Within DFT-HSE06, Cs2ZnSi (space group Cmcm, no. 63) is found to have an average electron effective mass of 0.49 m_e.
NaGeP (space group R3m) was studied in DFT-r2SCAN, where its average electron effective mass equals 0.29 m_e.
Within AM05, Rb3CoH6 (space group Fm-3m, no. 225) is found to have an average electron effective mass of 0.67 m_e.
NaCaHfNbO6 (space group F-43m, no. 216) (at the lattice parameters of NaSrHfNbO6) was studied in DFT-r2SCAN, where its average electron effective mass equals 0.53 m_e.